## amorphous In-Ga-Zn-O (In:Ga:Zn = 2:1:3), O atom (bonded to 1 In and 3 Zn; 3.91 Å from the defect) at an O vacancy holding one H (charge +1; as H on metal; the missing O was bonded to 1 In, 2 Ga and 1 Zn; nearest metals Ga at 1.8 Å, Zn at 2.0 Å, Ga at 2.3 Å, In at 2.6 Å and In at 3.3 Å)
r2SCAN results
remark: not checked against measurements; a learned potential made the glass; without the cell's charged background, about 0.2 eV higher per unit of positive charge; with the core hole its sign may differ
initial-state O 1s binding-energy shift (relative to its element's mean in the defect-free film): -0.37 eV
initial-state O 1s binding-energy shift (relative to the same atom without the defect): 0.08 eV

## free pair of neutral hydrogen and iodine atoms, lowest electronic state found, relative to the separate atoms
scalar-relativistic Hartree-Fock results
remark: not checked against measurements
interaction energy (0.25 Å apart): 701.4 eV
interaction energy (0.3 Å apart): 472.0 eV
interaction energy (0.35 Å apart): 326.6 eV
interaction energy (0.4 Å apart): 232.7 eV
interaction energy (0.45 Å apart): 170.7 eV
interaction energy (0.5 Å apart): 128.4 eV

## CH<sub>3</sub>CH<sub>2</sub>OH* → CH<sub>2</sub>CH<sub>2</sub>OH* + H* on W(110)
r2SCAN+rVV10//rev-vdW-DF2 results
remark: the same calculation in rev-vdW-DF2 missed its lab check
activation barrier from the adsorbed reactant: 0.62 eV
energy of the transition state relative to the gas-phase reactant: -0.52 eV

## AlMe3 adsorbed on chlorinated monoclinic HfO2(-111), with 2.3 terminal Cl and 6.9 bridging Cl per nm², coverage 0.76 per nm², intact
r2SCAN+rVV10 results
net Bader charge on the adsorbate: 0.01 e
vacuum level shift on adsorption: 0.45 eV

## hexagonal germania, nitrogen hopping between interstitial positions, path: the lowest for long-range travel, charge -1
HSE06 results
remark: not checked against measurements
migration barrier: 2.01 eV

## bare tetragonal SrTiO3(001), SrO-ended, etch step *OH + *OH → *O + H2O(g) (H2O forming from OH and a neighbouring OH; once the site has reacted with 2 HF), 1.21 nm² cell
rev-vdW-DF2//r2SCAN+rVV10 results
remark: not checked against measurements; a better way to the gas may need less; the initial surface may have a lower form
overall barrier (largest rise from any state to a later one, desorption included): 1.84 eV

## sapphire (aluminum oxide), gallium–hydrogen complex (Ga<sub>Al</sub>–H<sub>i</sub>), charge +1, C1 symmetry, local vibrational mode: the 2nd highest of 3, a bend or wag of H across its bond to O
PBEsol at r2SCAN's lattice results
harmonic wavenumber: 1269 cm-1

## gaseous Al(NMe2)3, name: tris(dimethylamido)aluminium
ωB97M-V without VV10//ωB97X-D3(BJ) results
remark: not checked against measurements
mean static electronic polarizability: 19.2 Å³

## CuAu-ordered Ga<sub>0.5</sub>Al<sub>0.5</sub>As (P-4m2), phosphorus at the aluminum position (P<sub>Al</sub>), an ordered alloy, in the growth that favours it most, with chemical potentials relative to the elements of -0.24 eV for P and -1.25 eV for Al
r2SCAN with HSE06 band edges results
remark: not checked against measurements
formation energy with Fermi level at valence band top (charge +2): 0.38 eV
formation energy with Fermi level at valence band top (charge +1): 1.13 eV
formation energy with Fermi level at valence band top (charge 0): 2.25 eV
formation energy with Fermi level at valence band top (charge -1): 4.02 eV
formation energy with Fermi level in mid gap: 2.05 eV

## Ti(NH3)Br adsorbed on N/Ti-terminated TiN(100)
optB88-vdW//rev-vdW-DF2 results
remark: the same calculation in rev-vdW-DF2 missed its lab check
formation energy (against Ti(s), HBr(g), NH3(g) and H2(g)): -2.08 eV

## zinc-blende AlAs (F-43m), interstitial W
r2SCAN with HSE06 band edges results
remark: a lower state may be missing; such peaks were too low in GaN
emission peak if radiative (hole capture at charge 0): 0.94 eV

## SiH<sub>4</sub> adsorbed on a bare Si<sub>0.5</sub>Ge<sub>0.5</sub>(100) slab, p(2×2), dimers buckled, coverage 0.82 per nm², intact
r2SCAN+rVV10 results
remark: one random arrangement of the alloy
deformation energy of the surface: 0.08 eV
deformation energy of the adsorbate: 0.10 eV
interaction energy of the deformed adsorbate and surface: -0.62 eV
nonlocal dispersion term of the adsorption energy: -0.19 eV
zero-point energy change on adsorption: 0.03 eV
highest harmonic wavenumber of the adsorbate: 2285 cm-1

## Ta(110) with Au in a quarter of its top layer
r2SCAN+rVV10 results
remark: the added element's arrangement is assumed
d-band centre of top-layer Au relative to the Fermi level: -4.72 eV
d-band centre of top-layer Ta relative to the Fermi level: 1.01 eV

## bixbyite indium(III) oxide (Ia-3), oxygen–oxygen complex (O<sub>i</sub>–O<sub>i</sub>), in its lowest form at each charge
HSEsol results
remark: not checked against measurements
relaxation volume (charge +1, Fermi level at the valence band top): 17.2 Å³
relaxation volume (charge +1, Fermi level at the conduction band bottom): 22.7 Å³

## a Si dangling bond (backed by two Si and one O) near the interface of HfO2 on Si(001), 0.6 Å into the Si from interface 2, the lower (001) face of Si against HfO2, total charge +1, reaction: Si-H → bare Si + H in a nearby bond
r2SCAN + transition-state theory with a kT/h prefactor results
remark: one path at one site in one model; the same calculation in HSE06 missed its lab check
log10 of the zero-point-corrected reverse rate per second (at 125 °C): 7.1
log10 of the zero-point-corrected reverse rate per second (at 400 °C): 9.7

## gaseous Sn(C5H10NO2)4 (C5H10NO2 has SMILES CCN(CC)C(=O)[O-]), from the crystal with space group C2/c, 2 formula units per primitive cell
rev-vdW-DF2 results
dipole moment: 0.02 D
mean Sn-O bond length: 2.216 Å

## (41-52) TB in WC-type TaN
PBEsol results
remark: not checked against measurements; a lower structure may exist
grain boundary energy: 3.266 J/m²

## clean C54 TiSi<sub>2</sub>(001) surface, Br atom (bonded to Ti of the surface) of reacted HBr (split into Br (on Ti) and H (on Si and Ti)), coverage 0.64 per nm²
r2SCAN ΔSCF on r2SCAN+rVV10 geometries results
remark: not checked against measurements; the thin slab distorts; the surface is metastable, as it has a lower form; other products may be lower
core-level Br 3d5/2 binding-energy shift (relative to Br bonded to H in gaseous HBr, after adding the adsorbate-free surface's work function): -5.10 eV
initial-state part of the Br 3d5/2 shift (relative to Br bonded to H in gaseous HBr, after adding the adsorbate-free surface's work function): -1.52 eV
final-state (screening) part of the Br 3d5/2 shift (relative to Br bonded to H in gaseous HBr, after adding the adsorbate-free surface's work function): -3.58 eV

## surface dissociation step Al(C<sub>2</sub>H<sub>5</sub>)Cl<sub>2</sub>* + * → Al(C<sub>2</sub>H<sub>5</sub>)Cl* + Cl* on Al/Rh-terminated RhAl(110)
rev-vdW-DF2 results
Al-Cl distance in the transition state (breaking bond): 2.98 Å
magnitude of the transition state's imaginary frequency (rigid slab): 20 cm-1
net Bader charge on the adsorbate in the transition state: -0.07 e
zero-point correction to the forward barrier: -0.01 eV

## aqueous cleavage of the Si-O bond of Si(CH3)3-OSi(OH)3 (a cluster model of a silylated oxide or low-k film) by HF, 3 further explicit waters, etchant at 1 mol/L, associative path
LC-ωPBE-D3(BJ)/SMD//B3LYP-D4 results
remark: this method missed its lab check; in ωB97M-V/SMD it lies below a neighboring minimum, so is no barrier from that side
Gibbs energy of the first transition state relative to the separated reactants (Si-F forms and 2 H transfers, 25 °C): 104.4 kJ/mol
Gibbs energy of the second transition state relative to the separated reactants (Si-O breaks and 2 H transfers, 25 °C): 105.3 kJ/mol

## a-Ga-Zn-O (cation ratio Ga:Zn = 5:1), O atom (bonded to 2 Ga and 1 Zn; 3.07 Å from the defect) at an O vacancy holding one H (charge +1; as H on metal; the missing O was bonded to 3 Ga; nearest metals Ga at 2.0 Å, Ga at 2.4 Å, Ga at 2.5 Å, Ga at 3.1 Å and Zn at 3.5 Å)
r2SCAN results
remark: not checked against measurements; a learned potential made the glass; without the cell's charged background, about 0.2 eV higher per unit of positive charge; with the core hole its sign may differ
initial-state O 1s binding-energy shift (relative to its element's mean in the defect-free film): 0.22 eV
initial-state O 1s binding-energy shift (relative to the same atom without the defect): -0.08 eV

## gas-phase oxidative addition Rh(C2H4)Cp + Si2H6 → Rh(C2H4)(SiH3)2Cp
PW6B95-D3(BJ)//ωB97X-D3(BJ) results
remark: the same calculation in ωB97M-V missed its lab check on transition metals' reaction enthalpies
reaction enthalpy at 298 K: -215.6 kJ/mol

## an isolated pair of neutral Mg and Sb atoms, lowest electronic state found, relative to the separate atoms
scalar-relativistic Hartree-Fock results
remark: not checked against measurements
interaction energy (0.2 Å apart): 10876.5 eV
interaction energy (0.25 Å apart): 6704.8 eV
interaction energy (0.3 Å apart): 4456.8 eV
interaction energy (0.35 Å apart): 3113.0 eV
interaction energy (0.45 Å apart): 1591.7 eV
interaction energy (0.5 Å apart): 1174.4 eV

## H-terminated Si(110) (apart from the reaction site), band of the Si-H stretch of SiH2 bonded to C and Si (2 modes per cell) at the reacting site after the step SiH3CH3(g) → SiH2CH3* + H* (at two bonded surface atoms (bare Si and bare Si)), 1.3 nm² cell
rev-vdW-DF2 results
remark: the product may have lower forms
harmonic wavenumber (intensity-weighted mean): 2138 cm-1